Computed values

When KHg₂InS₄ (I222) is calculated with DFT (r2SCAN), the crystal density is 5.08 g cm⁻³, the energy above the convex hull of competing phases is 6 meV/atom and the E_coh is 2.70 eV per atom.
We ran r2SCAN+rVV10 on Bi₆RhThO₈(NO₃)₈(111) (Cm) (remark: perhaps lowered by a distortion) and found that its surface energy per unit area is 0.35 J/m^2.
We ran DFT (r2SCAN) on Y₂ThGeON₄ (I4/mcm) and found that its bulk elastic modulus is 184 GPa.
When LaPrNi₈Ru₂(100) (Pmmm) is calculated with DFT (r2SCAN), the surface energy per unit area is 1.93 J/m^2.